First-principles data

Al6 Mo1 Ti1 (space group C2/m)
functional: PET-OMAD-S (machine-learned potential)
bulk modulus: 122 GPa

Ge2 N2 O1 (space group Cmc2_1), (110) facet, 19.7-Å-thick slab
functional: PET-OMat-S (machine-learned potential)
surface energy per unit area: 1.3 J/m^2